r2SCAN + spin-orbit coupling gives holes in BaIrP in P213 (remark: The undoped crystal's own electrons and holes change the coefficient by 10 μV/K or more up to 10²¹ per cm³ at 300 K, up to 10²¹ at 600 K and up to 10²¹ at 900 K, and the second set's often at heavier doping and lower temperature too. Those values, of which some even have their sign reversed, hang on the overlap, and on giving electrons and holes the same relaxation time. r2SCAN can close a real gap. HSE06 gives these bands no gap) a maximum power factor per unit relaxation time (PF/τ) at 300 K of 0.023 ×10¹⁰ W/(m K² s), a maximum power factor per unit relaxation time (PF/τ) at 600 K of 0.37 ×10¹⁰ W/(m K² s) and a maximum power factor per unit relaxation time (PF/τ) at 900 K of 0.99 ×10¹⁰ W/(m K² s).